Mo1 Se1 Te1, free-standing 2D crystal, +1.5% in-plane biaxial strain / LDA (remark: doubtful) / electron affinity 5.08 eV
In1 Sc1 Se3, free-standing 2D crystal / HSEsol (remark: doubtful) / electron affinity 4.50 eV
Pt1 S4 Zr1, free-standing 2D crystal, +2% in-plane uniaxial strain perpendicular to the shortest lattice vector / LDA / electron affinity 5.49 eV
zirconium disulphide (ZrS2), free-standing 2D crystal / LDA / electron affinity 5.53 eV